{"compound": "NbPdZn2", "space_group": "P4/mmm", "method": "r2SCAN", "energy of formation [eV per atom]": -0.12}
{"compound": "Bi₆O₁₉Sr₄", "space_group": "I23", "method": "r2SCAN+rVV10", "energy of formation [eV per atom]": -1.65}
{"compound": "LiTe₂V", "space_group": "C2/m", "method": "r2SCAN", "energy of formation [eV per atom]": -0.79}
{"compound": "Mo₂O₅", "space_group": "Pnna", "method": "r2SCAN+U", "energy of formation [eV per atom]": -1.90}
{"compound": "Cu₂HfO₄", "space_group": "Imma", "method": "r2SCAN", "energy of formation [eV per atom]": -1.86}
{"compound": "Bi₅Ni₂ScY₂", "space_group": "P-4m2", "method": "r2SCAN+rVV10", "energy of formation [eV per atom]": -0.64}
{"compound": "BaSrTiF6", "space_group": "P21", "method": "r2SCAN+U", "energy of formation [eV per atom]": -3.90}
{"compound": "CsFe₂P₄", "space_group": "I4/mmm", "method": "r2SCAN", "energy of formation [eV per atom]": -0.21}